Computed values

| Crystal | Space group | experimental value | Functional | Calculated band gap [eV] |
|---|---|---|---|---|
| lanarkite-type Pb2O(SeO4) | - | - | hybrid DFT (HSE06) | 3.6 |
| Ba2FeRuO6 | No. 166 | - | DFT (r2SCAN) | 0.3 |
| hexagonal Ta5Si3 | No. 193 | band gap = 0 eV (hexagonal, metallic, no gap) | DFT (r2SCAN) | 0.0 |
| BaCaSi | No. 62 | - | DFT (PBE) | 0.2 |
| BaFeF4 | Cmc21 | - | hybrid DFT (HSE06) | 4.1 |
| UNpF9 | No. 89 | - | DFT (r2SCAN) | 0.8 |
| NbICl3 | Imm2 | - | hybrid DFT (HSE06) | 0.8 |
| K2NiSe2 | No. 71 | - | DD-r²SCANH with spin-orbit coupling | 2.4 |
| SbCl5 | No. 194 | - | hybrid DFT (HSE06) | 2.6 |
| Tl2BaCl4 | No. 123 | - | r²SCAN+rVV10 | 3.4 |
| Cd2AuInSe4 | I-4 | - | hybrid DFT (HSE06) | 0.6 |
| CsFeSe2 | Ima2 | - | DFT (r2SCAN) | 1.3 |